Computed values

decomposition of surface-bound MoO(CH2CHCHCH2) to surface-bound Mo(CH2CHCHCH2) and oxygen adatom on Mo(110) by harmonic transition-state theory on r2SCAN+rVV10//rev-vdW-DF2 (remark: the same calculation in rev-vdW-DF2 missed its lab check on barriers; no saddle was found on the path) => log10 of the backward rate constant in s⁻¹ (300 °C, per site at unit coverages) 7.1